C8H6F3NO [No. 2], P = 4.5 GPa
functional: HSE06+D3(BJ)
theoretical band gap: 4.13 eV

InGa2Al3N6 [No. 156], (0001) plane strained biaxially by -2.25%, remaining dimensions unchanged
functional: PBE0@PBE
theoretical band gap: 3.00 eV